Q: What does r2SCAN give for rock-salt baria (Fm-3m, No. 225)?
A: The lattice constant a is 5.584 Å, the density is 5.850 g/cm³ and the mean distance to the nearest neighbour is 2.792 Å.
Experiment gives it a = 5.523 Å (face-centred cubic) and a density of 6.09 g/cm³ (halite, calculated from molar volume).

Task: estimate the r2SCAN result for Mo2NbN3 (P-6m2, No. 187) (+1% (10-10) biaxial strain).
Answer: density of states within about 0.4 eV of the Fermi level 0.428 states/eV per atom, energy relative to the unstrained cell 4.076 meV/atom and mean in-plane stress, positive in tension 6.714 GPa

Task: estimate the r2SCAN result for WHfO4 (Cmmm, No. 65) (-0.5% (001) biaxial strain).
Answer: density of states within about 0.2 eV of the Fermi level 0.734 states/eV per atom, energy relative to the unstrained cell 0.611 meV/atom and mean in-plane stress, positive in tension -1.510 GPa

Task: estimate the HSE06 result for B2Te5 (I4/m, No. 87).
Answer: computed band gap 1.12 eV

Q: What does PBEsol give for Ga2Al3PSb4 (R3m) (+2% biaxial strain in the (0001) plane, other dimensions held)?
A: The energy relative to the unstrained cell is 8.591 meV/atom and the mean in-plane stress, positive in tension is 2.519 GPa.

Task: estimate the PET-OMat-S (machine-learned potential) result for a 2D form of cupric telluride (biaxial in-plane strain ε = +4.5%) (remark: without LO-TO splitting).
Answer: highest zone-center phonon 174 cm-1

Task: estimate the MACE-MPA-0 (machine-learned potential) result for SnCo4P (P-6m2, No. 187) (4 GPa).
Answer: volume 12.0 Å³/atom

Q: What does optB86b-vdW give for NbW3S4Te4 (Pm, No. 6)?
A: The density of states within about 0.4 eV of the Fermi level is 0.356 states/eV per atom.